Calculated properties

formula  symmetry  theory  crystallographic density D_x [g/cm3]  signed distance to the hull of all other phases (positive above) [meV atom⁻¹]  cohesive energy [eV/atom]  experiment
rhombohedral Na3VO4  R3c  r²SCAN  2.75  27  4.72  Na3VO4 (cubic): density = 2.722 g/cm³
rhombohedral MnIn3P3Se  R3m  r²SCAN  4.62  24  3.38  -